| formula | system | theory | remark | result |
|---|---|---|---|---|
| SiH2(NMe2)2 adsorbed on Si(100)-(2×1), with one OH and one H on each dimer, and every OH on the same side of the row | coverage 0.85 per nm², intact | r2SCAN+rVV10 | not checked against measurements | adsorption energy (negative if bound) -0.89 eV |
| Ru(chd)(CO)3 adsorbed on Al-terminated RuAl(100) precovered with 4.3 C2H5 per nm² | 1.61 nm² cell, chd: 1,3-cyclohexadiene | r2SCAN+rVV10//rev-vdW-DF2 | the same calculation in rev-vdW-DF2 missed its lab check on clean surfaces | adsorption energy (negative if bound) -0.82 eV; change in adsorption energy from the clean surface (positive if weaker) 0.36 eV |
| H₂Se adsorption complex on OH-covered amorphous Al₂O₃, with 7.2 OH groups/nm² | coverage 0.90 per nm², intact | RPBE-D3//r2SCAN+rVV10 | not checked against measurements; one small patch, and a learned potential made the glass; the surface is metastable, as it has a lower form | adsorption energy (negative if bound) -0.57 eV |
| ZrCp(NMe2)3 adsorbed on β-Si3N4(0001) with 6.0 OH and 6.0 NH per nm² | coverage 0.67 per nm², intact | rev-vdW-DF2//r2SCAN+rVV10 | not checked against measurements; the surface is metastable, as it has a lower form; at best metastable, as a reacted form is lower in r2SCAN+rVV10 | adsorption energy (negative if bound) -0.61 eV |
| acetone adsorbed on amorphous HfO2 with 6.7 OH per nm² | coverage 0.84 per nm², intact | r2SCAN+rVV10 | not checked against measurements; one small patch, and a learned potential made the glass; a bond of the surface opens | adsorption energy (negative if bound) -1.11 eV |
| CF₃COOH adsorbed on α-cristobalite SiO₂(101) with 2.4 –OSi(CH3)3 and 2.4 –OH per nm² | coverage 0.61 per nm², intact | r2SCAN+rVV10 | not checked against measurements; distant slab atoms move, so it may depend on the cell's size; one of several forms of this termination; at best metastable, as a reacted form is lower in r2SCAN+rVV10 | adsorption energy (negative if bound) -0.88 eV |
| SiHCl₃ on clean amorphous InGaZnO₄ | coverage 0.86 per nm², intact | rev-vdW-DF2//r2SCAN+rVV10 | not checked against measurements; partly dissociated, with a bond stretched by over 18%; one small patch, and a learned potential made the glass; at best metastable, as a reacted form is lower in r2SCAN+rVV10 | adsorption energy (negative if bound) -1.03 eV |
| Ni(111) with adsorbed SiCl₂ | - | rev-vdW-DF2 | this method missed its lab check | adsorption energy (negative if bound) -2.85 eV; formation energy (against HCl(g), SiH4(g) and H2(g)) -3.05 eV |
| InMe3 adsorbed on bare anatase TiO2(101) | coverage 0.86 per nm², intact | ωB97M-V//r2SCAN+rVV10 | not checked against measurements | adsorption energy (negative if bound) -1.18 eV |
| Mo((CH3)3CN)2(N(CH3)2)2 adsorbed on Mo(110) precovered with 14.3 Zn per nm² | 1.75 nm² cell | RPBE//rev-vdW-DF2 | the same calculation in rev-vdW-DF2 missed its lab check on clean surfaces | adsorption energy (negative if bound) 1.54 eV |
| SiH3(NMe2) adsorbed on a free sheet of graphene | coverage 0.77 per nm², intact | r2SCAN+rVV10 | not checked against measurements | adsorption energy (negative if bound) -0.46 eV |
| C₂H₂ on CO-precovered Rh(111) (6.0 CO/nm²) | 1.01 nm² cell | rev-vdW-DF2 | this method missed its lab check on clean surfaces | adsorption energy (negative if bound) -2.83 eV; change in adsorption energy from the clean surface (positive if weaker) 0.03 eV |
| N adatom on Cl-terminated Ge(100)(2×1), both atoms of each dimer bearing one Cl | coverage 0.78 per nm² | r2SCAN+rVV10 | not checked against measurements; distant slab atoms move, so it may depend on the cell's size; a bond of the surface opens | adsorption energy (negative if bound) -3.49 eV; adsorption energy (against half a free N2 molecule) 1.31 eV |
| C₂H₄ on the Al/Sc-terminated (111) surface of Al₃Sc | - | optB88-vdW//rev-vdW-DF2 | the same calculation in rev-vdW-DF2 missed its lab check | adsorption energy (negative if bound) -0.96 eV; formation energy (against CH4(g) and H2(g)) 1.35 eV |
| O₃ on GaN(0001) where each top Ga atom carries either NH₂ (three in four) or NH₃ (one in four) | coverage 0.95 per nm², intact | HSE06-D3//r2SCAN+rVV10 | not checked against measurements; the slab has an unscreened polarization field; at best metastable, as a reacted form is lower in r2SCAN+rVV10 | adsorption energy (negative if bound) -0.18 eV |
| N₂O adsorbed on the Ir(111)(2×2)-O surface with O in fcc hollows at 1/4 ML | coverage 0.98 per nm², intact | vdW-DF2 | not checked against measurements; at best metastable, as a reacted form is lower in r2SCAN+rVV10 | adsorption energy (negative if bound) -0.25 eV |
| cyclo[CH2CH2CH2CH2CH2] adsorbed on Si-terminated C49-TiSi2(021) (axes a < c < b) | - | r2SCAN+rVV10//rev-vdW-DF2 | the same calculation in rev-vdW-DF2 missed its lab check | adsorption energy (negative if bound) -0.39 eV; formation energy (against CH4(g) and H2(g)) 3.54 eV |
| cyclo-CH₂CH₂CH₂CHCH_ads at the Al/Ni-terminated NiAl(110) surface | - | optB88-vdW//rev-vdW-DF2 | the same calculation in rev-vdW-DF2 missed its lab check | adsorption energy (negative if bound) -0.60 eV; formation energy (against CH4(g) and H2(g)) 4.21 eV |
| 3-hexyne adsorbed on TiN(111), with a full layer of O in the places of the next N, and H on one O in three | coverage 0.62 per nm², intact | r2SCAN+rVV10 | not checked against measurements; an idealized termination | adsorption energy (negative if bound) -0.85 eV |
| trifluoroacetylacetone (enol) adsorbed on bare NiSi(010), in the setting Pnma, whose b is the shortest axis | coverage 0.89 per nm², intact | r2SCAN+rVV10 | not checked against measurements; the thin slab distorts; the surface is metastable, as it has a lower form | adsorption energy (negative if bound) -2.90 eV |
| CO adsorbed on Si-terminated Mo5Si3(110) | - | optB88-vdW//rev-vdW-DF2 | the same calculation in rev-vdW-DF2 missed its lab check | adsorption energy (negative if bound) -1.61 eV; formation energy (against CH4(g), H2O(g) and H2(g)) 1.02 eV |
| H₂O on CO-precovered Ru(0001) (9.8 CO/nm²) | 1.02 nm² cell | RPBE//rev-vdW-DF2 | the same calculation in rev-vdW-DF2 missed its lab check on clean surfaces | adsorption energy (negative if bound) -0.27 eV; change in adsorption energy from the clean surface (positive if weaker) -0.10 eV |
| SiMe3(NHSiMe3) adsorbed on a free monolayer of MoS2, with one top S in 16 missing | coverage 0.72 per nm², intact | r2SCAN+rVV10 | not checked against measurements | adsorption energy (negative if bound) -0.63 eV |
| atomic O adsorbed on bare WC(0001), ending in W | coverage 1.14 per nm² | r2SCAN+rVV10 | this method missed its lab check | adsorption energy (negative if bound) -7.75 eV; adsorption energy (against half a free O2 molecule) -4.91 eV |
| CH₃OH on the Co/Si-terminated (110) surface of CoSi₂ | - | r2SCAN+rVV10//rev-vdW-DF2 | the same calculation in rev-vdW-DF2 missed its lab check | adsorption energy (negative if bound) -0.79 eV; formation energy (against CH4(g), H2O(g) and H2(g)) 0.49 eV |
| SiH2(NEt2)2 adsorbed on hydroxylated monoclinic ZrO2(-111), with 4.5 bridging OH per nm² | coverage 0.75 per nm², intact | r2SCAN+rVV10 | not checked against measurements; a bond of the surface opens | adsorption energy (negative if bound) -1.81 eV |
| cyclo[CH2CH2CH2CHCH] adsorbed on Si-terminated ZrSi2(021) (axes c < a < b) | - | RPBE//rev-vdW-DF2 | the same calculation in rev-vdW-DF2 missed its lab check | adsorption energy (negative if bound) -0.27 eV; formation energy (against CH4(g) and H2(g)) 5.10 eV |
| I2* on Al-terminated Al₃Ta(110) | - | rev-vdW-DF2 | this method missed its lab check; some starts fell apart, so it may be short-lived | adsorption energy (negative if bound) -1.47 eV; formation energy (against HI(g) and H2(g)) -1.45 eV |